DFT results

the RhGe(001) surface (Pnma) (16.1 Å film) was studied in DFT (PBE), where its work function equals 4.54 eV. the NbAlN$_{2}$(11$\bar{2}$0) surface (R$\bar{3}$m) (8.7 Å film) was studied in r²SCAN+rVV10, where its work function equals 3.42 eV. A (0001) film of Mg3Sn (about 10 Å thick) was studied in DFT-LDA, where its work function equals 3.81 eV. In the lab, Au (Fm-3m) shows a work function of 5.31 eV (photoelectric). Within DFT (PBE), the (0001) surface of 4H-Au (P63/mmc) (4.8 Å film) is found to have a work function of 5.50 eV. The (101) surface of Ce2BiO2 (I4/mmm) (7.6 Å film) was studied in DFT (PBEsol), where its work function equals 2.11 eV. the β1-Ni$_{3}$Si(111) surface (4.0 Å film) was studied in DFT-LDA, where its work function equals 5.06 eV. Within DFT (PBEsol), the SnIn(010) surface (C2/m) (6.8 Å film) is found to have a work function of 4.04 eV. A nanosheet of SnTiSe$_{4}$ (P2/m) (2 layers) was studied in r2SCAN meta-GGA, where its work function equals 5.86 eV. Within DFT (PBE), the Mo$_{6}$W(110) surface (C2/m) (13.0 Å film) is found to have a work function of 4.30 eV. In the lab, C (graphene) shows a work function of 4.5 eV (monolayer, pristine, undoped). A nanosheet of C (R$\bar{3}$m) (1 layer) was studied in r2SCAN meta-GGA, where its work function equals 4.30 eV. Within DFT-LDA, a nanosheet of Ge$_{2}$SbAlSe$_{5}$ (P3m1) (2 layers) (remark: doubtful) is found to have a work function of 4.36 eV. the SnZnAsSb(11$\bar{2}$0) surface (R3m) (6.4 Å film) was studied in PW91, where its work function equals 4.82 eV. When Mo2N (phase not stated) is measured, the work function is 5.33 eV. The (11-20) surface of Mo2N (R-3m) (7.3 Å film) was studied in r2SCAN meta-GGA, where its work function equals 4.05 eV. A (001)-oriented slab of CrB (about 9 Å thick, with Nb for the outermost Cr) was studied in r2SCAN meta-GGA, where its work function equals 3.70 eV. Within DFT (PBEsol), a (001)-oriented slab of AgCl (about 11 Å thick, with Au for the outermost Ag) (remark: doubtful) is found to have a work function of 5.32 eV. the Sn$_{5}$Li$_{2}$(100) surface (P4/mbm) (10.2 Å film) was studied in RPBE, where its work function equals 3.69 eV. the C11b AlCr$_{2}$(110) surface (I4/mmm) (6.2 Å film) was studied in DFT (PBEsol) (remark: doubtful), where its work function equals 4.95 eV. The (010) surface of TaNb2CN2 (Immm) (6.6 Å film) was studied in r²SCAN+rVV10, where its work function equals 3.29 eV. Within DFT (PBEsol), the CuAgZr$_{4}$(100) surface (C2/m) (11.4 Å film) is found to have a work function of 3.93 eV. Within DFT (PBE), an As dopant on a Se site (site 2 of 3) in a sheet of Sn$_{3}$S$_{2}$Se$_{3}$Te (1 in 9) is found to have a work function of 5.74 eV. A nanosheet of ReMoS$_{3}$Se (Pm) (1 layer) was studied in r²SCAN+rVV10 (remark: doubtful), where its work function equals 4.31 eV. Within DFT (PBEsol), the Si$_{5}$C(100) surface (Imm2) (5.3 Å film) is found to have a work function of 5.13 eV. The (010) surface of CoAuSi2 (Pmn21) (11.0 Å film) was studied in DFT (PBEsol), where its work function equals 4.86 eV. the NiLiO$_{2}$(001) surface (I4$_{1}$/amd) (6.3 Å film) was studied in DFT (PBEsol), where its work function equals 5.08 eV.